DD-RSH-CAM gives Al at an interstitial site (Al_i) in Si2ON2 (disilicon dinitride oxide) (Cmc2_1, no. 36) (remark: a lower state may be missing; this method missed its lab check on levels) a ZPL of the conduction-band-to-defect transition (initial charge state +2) of 4.72 eV, a Franck–Condon shift for electron capture at charge +2 of 1.69 eV, a mean phonon energy of the q → q − 1 electron-capture transition with q = +2 of 59 meV, a lower bound on the electron–phonon coupling strength (Huang–Rhys S) for electron capture at defect charge +2 of 28.6, a classical nonradiative multiphonon (NMP) barrier for electron capture in charge state +2 of 1.36 eV and a luminescence peak if a centre of charge +2 captures an electron radiatively of 3.03 eV.

RPBE predicts that substitutional Cu on the Al site (CuAl) in Al3Nb (niobium trialuminide) (I4/mmm, no. 139) (the 2b Al site, D022 structure) (remark: not checked against measurements) has a formation energy relative to the most stable Cu site in the extreme Al-rich limit, where a native defect has zero formation energy of 1.18 eV, a formation energy relative to the most stable Cu site in the extreme Nb-rich limit, where a native defect has zero formation energy of 0.19 eV and a formation energy above that of the most favorable Cu site, for chemical potentials at the middle of their allowed range of 0.19 eV.

ωB97M-V//r2SCAN+rVV10 predicts that the reaction Zr* + 4 F* + TMEDA(g) → Zr vacancy + ZrF4(TMEDA)(g) (TMEDA = tetramethylethylenediamine) at a top Zr atom (originally bonded to 6 F) on β-ZrF4(100) (1.54 nm² cell) (remark: not checked against measurements) has an energy change of the overall reaction per etched atom of 1.42 eV.

r2SCAN-D4//ωB97X-D3(BJ) predicts that the reaction Ir(NH2)3(g) → Ir(NH2)2(g) + NH2(g) (remark: not checked against measurements; includes a large, rough spin-orbit shift) has a D_0 of 3.41 eV.

DFT-LDA gives rutile TiO2 with 2 Al for Ti and 1 O vacancy in 8 formula units (lowest arrangement found, (100) film at -1% biaxial strain, space group P1) (remark: not checked against measurements) a deformation energy vs. the unstressed lattice of 5.3 meV per formula unit and an in-plane stress (σxx + σyy)/2 (tensile positive) of -2.9 GPa.

B3LYP-D4/C-PCM predicts that the aqueous cleavage of the Si-Si bond of SiF-Si at a corner of a ten-atom cage cut from silicon and capped with H, as on a (111) face (a cluster model of silicon) by HF (3 further explicit waters, etchant at 1 mol/L, associative path) (remark: this method missed its lab check; a lower path may exist) has a free energy difference at 25 °C between the two points that fix the ωB97M-V barrier (upper minus lower) of 126.6 kJ mol⁻¹.

r2SCAN with HSE06 band edges gives substitutional S on the O site (SO) in rhombohedral lithium metaniobate (R3c, no. 161) (remark: an unsure finite-size correction; the host's gap is unsure) a (6+/2+) thermodynamic transition level above the valence band edge of 2.39 eV and a (6+/2+) thermodynamic transition level below the conduction band edge of 2.64 eV.

r2SCAN+rVV10 gives a free-standing Hf0.5Zr0.5O2 slab (parent phase: monoclinic P21/c, orientation: (011), cation layers: 8) (Hf and Zr in alternate planes, with 2 × (O replaced by 2 F) on each face per 38 Å² cell) (remark: not checked against measurements) a bulk-referenced out-of-plane strain between cation planes 1 and 2 (labeled from the surface, two-face average) of 3.0 %, a bulk-referenced out-of-plane strain between cation planes 2 and 3 (labeled from the surface, two-face average) of -1.1 %, a bulk-referenced out-of-plane strain between cation planes 3 and 4 (labeled from the surface, two-face average) of 2.2 % and a bulk-referenced out-of-plane strain between cation planes 4 and 5 (labeled from the surface, two-face average) of -0.4 %.

HSE06 on r2SCAN geometries predicts that an In atom (bonded to 6 O; 3.28 Å from the defect) at interstitial H (charge -1; as H on metal; nearest metals Ga at 1.5 Å, Ga at 2.6 Å, Ga at 2.9 Å, In at 2.9 Å and In at 3.3 Å) in amorphous In-Ga mixed oxide with a molar In-to-Ga ratio of 2:1 (remark: such values missed their lab check, which had only other elements; a learned potential made the glass; usually not the lowest form at this charge; includes a lasting rearrangement of the glass) has a C_Q (e²qQ/h) of ¹¹⁵In of 123 MHz.

DD-r2SCAN gives Li on Zn's site next to interstitial H in InGaZnO4 (P2/m) (with its cations ordered, net spin 1 μB at charge +1 and 0 μB at charge 0) (remark: such values missed their lab check) an effective phonon energy ħΩ in charge state +1, along the +1/0 configuration coordinate of 30 meV, a relaxation energy in charge state 0, from the equilibrium geometry of charge state +1 of 1.31 eV, a SHR in charge state 0, from the geometry of charge state +1 of 35, an effective phonon energy ħΩ in charge state 0, along the +1/0 configuration coordinate of 34 meV and a FWHM at 0 K of the luminescence from electron capture by a centre of charge +1 of 0.54 eV.

r2SCAN + Boltzmann transport with electron-phonon scattering predicts that LuPtP (P-6m2, no. 187) (remark: this method missed its lab check on Hall coefficients for a constant mean free path; the lattice has imaginary phonons at 295 K in one or more functionals; the phonons aren't converged) has a low-field Hall coefficient R0 for H ∥ a at T = 295 K of -0.811 ×10⁻¹⁰ m³/C, a RH (ordinary, B → 0, B ∥ c, T = 295 K, negative if electron-like) of 12.8 ×10⁻¹⁰ m³/C, a directional mean of the ordinary Hall coefficient for ωcτ ≪ 1 at 295 K (RH < 0 for electrons) of 3.73 ×10⁻¹⁰ m³/C and a lattice-scattering-limited Hall mobility at 295 K based on averages over directions of 12 cm2/V·s.

scalar-relativistic LDA gives an isolated pair of neutral Cd and Te atoms (lowest electronic state found, relative to the separate atoms) (remark: not checked against measurements) an interatomic potential at 0.35 Å of 9230.8 eV, an interatomic potential at 0.4 Å of 6416.5 eV, an interatomic potential at 0.45 Å of 4658.8 eV, an interatomic potential at 0.5 Å of 3462.5 eV, an interatomic potential at 0.6 Å of 1963.1 eV and an interatomic potential at 0.7 Å of 1138.3 eV.